crystal, case, theory, remark, result
Pbcn ZrO2 (111) slab in vacuum (5 cation layers), "1 adsorbed HF per face per 48 Å² surface unit cell, indices based on a 5.0 × 5.6 × 5.2 Å unit cell", PBEsol on r²SCAN+rVV10 geometries, not checked against measurements; the Pbcn crystal isn't quite a minimum; it may have no barrier to the lower form; only metastable, "surface energy (mean of both faces, relative to the crystal and free HF at 0 K) 0.48 J/m^2; ΔE vs. bulk m-phase (P21/c) and free HF at 0 K 305.3 meV per cation; mean HF uptake energy per molecule, relative to the adsorbate-free film (negative if downhill) -2.274 eV"
"substrate-free HfO2 film with a thickness of 8 cation layers, cut parallel to the (010) plane of the polar Pca21 crystal", "polar axis [001], no adsorbates", r²SCAN+rVV10, not checked against measurements, surface energy (mean of both faces) 2.33 J/m^2; energy with respect to the bulk monoclinic (P21/c) phase 523.3 meV per cation; E(parent bulk) − E(monoclinic P21/c bulk) 44.8 meV per cation; absolute difference in E_vac between the top and bottom surfaces 0.00 eV
unsupported 2-cation-layer Hf0.5Zr0.5O2 (101) slab cleaved from the tetragonal P42/nmc phase, "orientation given in the axes of a 3.6 × 3.6 × 5.2 Å cell, Hf planes alternating with Zr planes, 4 H2O per surface, in-plane cell area 45 Å²", one-shot HSE06 on r²SCAN+rVV10 orbitals and geometries, the same calculation in r2SCAN+rVV10 missed its lab check, "surface energy (mean of both faces, relative to the crystal and free H2O at 0 K) -0.21 J/m^2; mean H2O uptake energy per molecule, relative to the adsorbate-free film (negative if downhill) -0.940 eV"